Calculated properties

Crystal  Symmetry  Theory  Density [g/cm³]  Mean distance to the nearest neighbour [Å]  Lattice constant a [Å]  Lattice constant b [Å]  Lattice constant c [Å]  Β of the conventional cell [°]
InB5N4P2  Cm  PBE+D3(BJ)  3.348  1.584  13.88  2.837  8.285  119.3